{"compound": "diamond cubic Si", "space_group": "Fd-3m", "system": "interstitial Sc, in its lowest form at each charge", "method": "DD-r²SCAN", "remark": "the spin is unsure", "elastic dipole P at charge 0, with P_ij = P δ_ij (positive for expansion of the host) [eV]": 7.0}